Calculated properties

| Formula | Symmetry | Case | Theory | Remark | Result |
|---|---|---|---|---|---|
| gas-phase reaction BF3(py) → BF3 + pyridine | - | py: pyridine | ωB97M-V//PBE0-D3(BJ) | this method missed its lab check | free energy change ΔG for the reaction at 500 K, 1 bar 19 kJ/mol; free energy change ΔG for the reaction at 700 K, 1 bar -13 kJ/mol |
| lone Mn adatom at a square-microfaceted A step on Au(111) | - | - | transition-state theory on PBEsol with r2SCAN+rVV10's prefactor | the same calculation in r2SCAN+rVV10 missed its lab check on barriers | rate constant k(25 °C) per path for terrace hops 4.4e+10 s⁻¹ |
| bare monoclinic HfO2(001) | - | surface Hf atom (bonded to 5 O, and to 2 Cl of the adsorbate; 0.8 Å below the adsorbate-free surface's top heavy atom) beside intact adsorbed TaCl5, coverage 0.95 per nm² | HSE06 ΔSCF on r2SCAN+rVV10 geometries | its lab check passed, but had no case like this; the surface is metastable, as it has a lower form; at best metastable, as a reacted form is lower; less sure for a transition metal in a compound | Hf 4f7/2 core-level shift with respect to the substrate line 0.22 eV |
| bixbyite In2O3 | Ia-3 | Ir on In's site, S6-symmetric In site, charge +1, 1 unpaired electron, no free-carrier scattering, 1e20 defects/cm³ | r2SCAN + T-matrix and Boltzmann transport | this method missed its lab check on dopants that give free carriers; the defect's scattering is probably a little low; leaves out scattering by the defect's spin or reorientation | lattice thermal conductivity κ_L at 300 K including only the force-constant perturbation of the defect 12.8 W/mK |
| the reaction Rh(cyclo[CCH2CH2CHCHCH2CH2CH])(acac)* → Rh(acac)* + cyclo[CCH2CH2CHCHCH2CH2CH]* on Rh(100) | - | acac: acetylacetonate | r2SCAN+rVV10//rev-vdW-DF2 | the same calculation in rev-vdW-DF2 missed its lab check; a much lower path may exist; DFT didn't follow the whole path | barrier height from the adsorbed reactant to the transition state 1.45 eV |
| aqueous conversion of [Fe(C6H12NO4)(H2O)2]²⁺ (distorted octahedral, sextet, ligand bound by 2 alcohol OH, 1 amine N and 1 carboxyl O, protonated at coordinated alcohol O ×2) to [Fe(C6H13NO4)(OH)(H2O)3]²⁺ (octahedral, sextet, ligand bound by 1 alcohol OH and 1 carboxyl O, protonated at alcohol O, amine N and coordinated alcohol O) | - | balanced by liquid water; ligand, in any protonation state: bicinate | LC-ωPBE-D3(BJ)/SMD//B3LYP-D4 with no outer waters | not checked against measurements | standard Gibbs energy change at 25 °C 26.9 kJ/mol |
| reaction Pt(MeCp)* → Pt(cyclo[C(CH2)CHCHCHCH])* + H* on Pt(111) | - | - | optB88-vdW//rev-vdW-DF2 | this method puts whole depositions too far uphill; an adsorbate's ring lies on the surface, and has nearly left its metal | ΔE_r (each adsorbed species calculated separately) 0.09 eV |
| amorphous Hf2Si2O5N2 | - | one Ar atom, at one cell's bottleneck, in a ring of 3 Hf, 1 Si, 3 N and 1 O atoms, centred 2.22 Å from the nearest atom of the undisturbed glass, closest contact Ar to N 2.50 Å | rev-vdW-DF2 on r2SCAN+rVV10 geometries | not checked against measurements; a learned potential made the glass | energy barrier for permeation from the gas phase to the highest saddle point on the most favourable path through the glass 3.37 eV; diffusion activation energy E_D (maximum along the most favourable pathway through the glass, measured from the most stable site) 3.06 eV |
| regular Si atom (as a self-trapping site) near the interface of amorphous SiO2 on amorphous InGaZnO4 | - | 0.1 Å into the amorphous InGaZnO4 from interface 2, at a site bonded to 4 O, Fermi level at the VBM of amorphous InGaZnO4 | DFT (r2SCAN) | one site in one model; not checked against measurements | formation energy of the 0 charge state from the as-built neutral site 0.00 eV |
| polar orthorhombic (Pca21) Hf0.5Zr0.5O2 with C on 1.56% of the anion sites and compensating vacancies on 1.56% of the O sites | - | stress-free, one Hf16Zr16CO62 SQS, most favourable unconstrained ferroelectric reversal path identified in a cell of 32 f.u. | HSE06 on r2SCAN+rVV10 geometries | - | calculated band gap E_g (at the transition state) 4.04 eV |
| Sr/Ta-codoped ZrO2 in the antipolar Pbca phase, 6.25 cation% Sr and 12.5 cation% Ta | - | 0 GPa, Zr26Ta4Sr2O64 quasirandom supercell, single configuration | DFT (LDA) | not checked against measurements | shortest lattice parameter of the pseudocubic cell 4.999 Å; second-longest pseudocubic lattice parameter 5.042 Å; longest pseudocubic lattice constant 5.221 Å |
| wurtzite AlN | - | pair made of Mg on the Al site and Ge on the Al site, charge +1, spin 1/2, about Cs symmetry, nucleus: Al with 4 N at 1.87 to 1.91 Å, 1.91 Å from the atom with the most spin, mean of 2 alike | hybrid DFT (HSE06) | - | ²⁷Al C_Q 5.88 MHz; asymmetry parameter of the electric-field-gradient (EFG) tensor 0.43; spin density integrated over the atom's Voronoi cell -0.004 electrons; N_s↑ − N_s↓ in the atom's PAW sphere -0.003 electrons; p-orbital spin population in the atom's PAW sphere -0.005 electrons; atomic d spin population ρ_d (PAW sphere) 0.004 electrons |
| dissociation of adsorbed Si2H6 into 2 adsorbed SiH3 on Mo(321) at an I precoverage of 6.3 nm⁻² | - | slab area 1.11 × 10⁻¹⁴ cm² per cell | RPBE//rev-vdW-DF2 | not checked against measurements; the layer rearranges into a higher form than its reference, and a lower one may exist; an adsorbate has partly split; an adsorbed state may be short-lived; it may split as it lands | ΔE_r (each adsorbed species calculated separately) -1.45 eV |
| the reaction AlF2I* → AlF2* + I* on Al-terminated D023-ZrAl3(110) | - | - | RPBE//rev-vdW-DF2 | - | barrier height from the adsorbed reactant to the transition state 0.06 eV; E_a,app (from the gas-phase reactant) -1.66 eV |
| a-InZnO (In:Zn = 1:5) | - | O atom (bonded to 1 In and 3 Zn; 3.21 Å from the defect) at an O vacancy (charge 0; the missing O was bonded to 4 Zn; nearest metals Zn at 1.6 Å, Zn at 1.7 Å, Zn at 1.8 Å, Zn at 2.5 Å and In at 3.0 Å) | LAK on r2SCAN geometries | such values missed their lab check; a learned potential made the glass; it may ionize in a larger cell | ¹⁷O quadrupolar coupling constant C_Q 1.96 MHz |
| Pd3 cluster adsorbed on clean GaAs(110) | - | most stable cluster geometry obtained, surface reaction not included | DFT (PBEsol) | the same calculation in r2SCAN+rVV10 missed its lab check; an atom lies within the surface; a much lower form may have been missed; rests on an intact structure that is metastable against reacting with the surface; the heaped form may be barely stable, or a saddle; the flat form isn't level | E_b/n relative to isolated adatoms (positive = attractive) -0.07 eV; E_detach (one atom to an isolated adatom) -0.05 eV; energy per atom above the bulk-metal reference 0.35 eV; per-atom atomisation energy of the adsorbed cluster into gas-phase atoms, leaving the clean slab 4.09 eV |
| perovskite BaZrO3 with 1 Sc for Zr and 1 Ta for Zr in 8 formula units | - | lowest arrangement found, stress-free, space group P2/m, pseudocubic axes a ≤ b ≤ c, single domain at 0 K and fixed strain | DFT (PBEsol) | not checked against measurements; its symmetry isn't settled | a-axis relative permittivity between −1 and +1 MV/cm 63.9; P_ind along a at 1 MV/cm 5.57 μC cm⁻²; energy storage density (ESD) for a field of 1 MV/cm parallel to a 2.72 J/cm³ |
| hydrogen transfer from CH3C(O)CHCCH2* to the Sc/Si-terminated ScSi(010) surface (c < a < b axis convention) to give CH3C(O)CHCCH* and H* | - | - | harmonic transition-state theory on r2SCAN+rVV10//rev-vdW-DF2 | the same calculation in rev-vdW-DF2 missed its lab check on barriers | log10(k_f/s⁻¹) at 200 °C 4.3; log10(k_f/s⁻¹) at 300 °C 5.9; log10(k_f/s⁻¹) at 400 °C 6.9; lg(k_rev/s⁻¹) at 300 °C, site-normalised, unit coverages 4.6; common logarithm of the reaction probability per molecule striking the surface from the gas at 300 °C 0.0 |
| cubic Sc2O3 | Ia-3 | Pd on the Sc site, Wyckoff 8a site, 6-fold coordinated by O, mean neighbour distance 2.12 Å | r2SCAN with HSE06 band edges | less sure for a partly filled d or f shell; a charge may not be stable; the host's gap may be too narrow | (−/2−) charge transition level above the VBM 4.18 eV; (−/2−) charge transition level below the CBM 1.51 eV; (2−/3−) charge transition level above the VBM 4.31 eV; (2−/3−) charge transition level below the CBM 1.38 eV |
| gaseous SiFI | - | name: fluoroiodosilylene | G0W0@ωB97X-D3(BJ)//ωB97X-D3(BJ) | not checked against measurements | negative of the energy of occupied level 7 relative to vacuum, counted from the highest, degenerate levels grouped 21.4 eV; negative of the energy of occupied level 8 relative to vacuum, counted from the highest, degenerate levels grouped 37.5 eV |
| reaction Cu(Cp)* + H* → Cu* + CpH* on Al/Cu-terminated θ-CuAl2(101) | - | - | RPBE//rev-vdW-DF2 | this method puts whole depositions too far uphill | ΔE_r (each adsorbed species calculated separately) 0.44 eV |
| zinc-blende SiGe | F-43m | Cu on Si's site, an ordered alloy, net spin 1 μB at charge 0 and 0 μB at charge -1 | DFT (r2SCAN) | the spin is unsure; such energies were too low in their lab check | vertical emission energy for recombination of a conduction band electron with the defect in charge state 0 0.51 eV; vertical photoionisation energy for electron release from charge state -1 0.58 eV; vertical PL energy, valence band hole captured by the defect at q = -1 0.19 eV; vertical photoionization energy for hole emission from charge state 0 0.26 eV |
| gaseous Mg(C14H29OSi2)2 (C14H29OSi2 has SMILES C[Si](C)(C)[CH-]C=C(CC1CCCO1)[Si](C)(C)C) | - | from the crystal with space group Pccn, 4 formula units per primitive cell | rev-vdW-DF2 | - | dipole moment μ 8.10 D; ⟨Mg–O⟩ 2.092 Å; ⟨Mg–C⟩ 2.160 Å |
| free-standing (211) slab of antipolar orthorhombic (Pbca) Hf0.5Zr0.5O2 with 5 cation layers | - | Miller indices referred to a 10.0 × 5.2 × 5.1 Å cell, alternating Hf and Zr planes, under -3% biaxial strain, clean surfaces | r2SCAN on r2SCAN+rVV10 geometries | not checked against measurements | surface energy per unit area (mean of both faces, relative to the equally strained crystal) 1.12 J/m2; energy above the unstrained bulk P21/c phase 436.7 meV per cation; ΔE_bulk of the parent crystal at the same strain vs. the strain-free m-phase (P21/c) 139.4 meV per cation; absolute vacuum-level difference between the two surfaces 0.67 eV |